When a sheet of In2SeS (+1% uniaxial strain in its plane, at right angles to a shortest lattice vector) is calculated with PBEsol, the a-axis lattice constant is 3.910 Å, the lattice parameter b is 6.850 Å, the average nearest-neighbour interatomic distance is 2.554 Å, the out-of-plane distance between the outermost atoms is 5.405 Å, the smallest first-neighbour distance of selenium is 2.631 Å and the longest center-to-vertex distance in the Se coordination polyhedron is 2.641 Å.
When tetragonal ZrHf2O6 in I4/mmm is calculated with r²SCAN, the calculated bandgap is 4.06 eV.
We ran PBE on cubic SnAuNi2 in Fm-3m and found that its elastic stiffness coefficient c44 is 60.84 GPa and its polycrystalline Poisson's ratio ν (Hill average) is 0.416.
We ran PBE on trigonal VSiC2 in P3m1 ((10-11)-layered antiferromagnetic order) and found that its V/N is 11.1 A^3/atom.
When In3GaN4 in Pm is calculated with r2SCAN+D3(BJ), the calculated minimum direct band gap is 0.363 eV.
We ran PET-OMat-S (machine-learned potential) on hexagonal Mo2K3O7I in P6_3/mmc and found that its Voigt–Reuss–Hill shear modulus is 7.28 GPa, its E_Hill is 19.69 GPa, its elastic stiffness coefficient c11 is 28.34 GPa, its elastic stiffness coefficient c12 is 15.01 GPa, its elastic stiffness coefficient c13 is 13.02 GPa and its elastic stiffness coefficient c33 is 74.35 GPa.
We ran PBE on tetragonal Hg2STe in P4/mmm and found that its calculated density is 9.113 g/cm^3, its average nearest-neighbour interatomic distance is 2.941 Å, its a-axis lattice constant is 4.159 Å, its c is 5.907 Å and its mean Hg-site bond distance (CN = 6) is 2.945 Å.
We ran PET-OMat-S (machine-learned potential) on tetragonal Cu2BaAs2 in I4/mmm (at a pressure of 20 GPa) and found that its V/N is 16.9 A^3/atom.